Simulation summary

GAM gives Ag substituting for Nb (site 2 of 2) in NbPt3 (P21/m) (1 in 8) a substitutional energy of 2.36 eV.
mBEEF gives the (010) face of TlLi2Cl3 (Immm, no. 71) (film 5.1 angstroms in thickness) an ionization potential (IP) of 7.43 eV.